Q: What does r2SCAN+rVV10 give for glassy Ga0.18Ge0.09Te0.66S0.07 (remark: a learned potential made the glass)?
A: The density is 5.227 g/cm³, the Young's modulus is 22.8 GPa, the mean coordination is 2.77, the mean bond length is 2.639 Å and the formation energy is -0.134 eV/atom.

Task: estimate the r2SCAN with HSE06's shift result for glassy Ta0.73Ti0.27O2.365 (remark: a learned potential made the glass).
Answer: theoretical Tauc gap 4.45 eV and refractive index at 633 nm 2.158

Q: What does r²SCAN give for glassy C-H-Si-N (27 at.% H, 27 at.% Si and 13 at.% N, balance C, 2.168 g/cm3) (remark: a learned potential made the glass)?
A: The static dielectric constant is 8.06.

Q: What does r2SCAN with HSE06's shift give for glassy Ge0.18As0.23Te0.07Se0.52 (remark: a learned potential made the glass)?
A: The refractive index at 1550 nm is 2.862.